Simulation summary

| crystal | symmetry | system | method | result |
|---|---|---|---|---|
| Sr2Au2GeSi | P4mm | - | PBEsol | minimum optical phonon frequency ω_min at the Γ point (imaginary modes negative) 40.28 cm^-1; phonon-induced electrical resistivity parallel to the basal plane at room temperature 61.76 μΩ cm; phonon-limited resistivity along the c axis at room temperature 216.5 μΩ cm; dimensionless electron–phonon coupling λ_el-ph 0.887; electron mean free path λ (300 K) 2.527 nm |
| BeCd4S5 | I-4 | at a pressure of 1 GPa | HSE06 | theoretical band-gap energy 2.64 eV |